Calculated properties

Task: estimate the rev-vdW-DF2 result for BH2_ads on cobalt (0001).
Answer: shortest bond from adsorbate B to surface Co 1.93 Å, shortest bond from adsorbate H to surface Co 1.60 Å and longest B-H bond length within the adsorbate 1.36 Å

Q: What does rev-vdW-DF2 give for adsorbed BN on Co/Si-terminated CoSi(100)?
A: The shortest bond from adsorbate B to surface Co is 1.93 Å, the shortest bond from adsorbate B to surface Si is 2.17 Å, the shortest bond from adsorbate N to surface Si is 1.80 Å, the shortest bond from adsorbate N to surface Co is 2.07 Å and the B-N bond length within the adsorbate is 1.38 Å.

Q: What does rev-vdW-DF2 give for adsorbed BC on Al/Co-terminated CoAl(110)?
A: The shortest bond from adsorbate B to surface Co is 1.92 Å, the shortest bond from adsorbate B to surface Al is 2.19 Å, the shortest bond from adsorbate C to surface Co is 1.92 Å, the shortest bond from adsorbate C to surface Al is 1.99 Å and the B-C bond length within the adsorbate is 1.48 Å.